ordered Ba0.75Sr0.25O(031) [Amm2, #38] by r2SCAN => surface formation energy 0.58 J m-2